Computed values

DFT (r2SCAN) gives CdHgZn3Te5 (space group R3m, No. 160) a calculated smallest direct gap of 0.759 eV. DFT-LDA gives GeHfO3 (space group R3m, No. 160) a formation energy of -2.77 eV per atom.